Calculated properties

Calculations on the band of the umbrella of CH3 bonded to In (2 modes per cell) at the reacting site after the step O-SiMe3* + InMe3 → O-InMe2* + SiMe4 (earlier: SiMe3(NMe2) binds at O-H and loses NMe2 as HNMe2) on SiO2(101) (α-cristobalite, 4.9 single silanols/nm²) (1.6 nm² cell) with rev-vdW-DF2 (remark: not checked against measurements; the product may have lower forms) yield an IR intensity per cell from the dynamic dipole normal to the surface of 0.5 km/mol.